interstitial Cl in a stack of amorphous HfO2 and amorphous SiO2 between TiN(001) electrodes with 1.7 more O per nm², 2.3 Å from the electrode's outer plane at interface 1 (with the amorphous HfO2), 8.6×10¹³ per cm²
functional: LAK
remark: one site in one model; the defect moves or rebonds away from this site
number of Bader electrons that the electrode gains from the defect: -0.50
Bader charge of the Cl atom: -0.75 e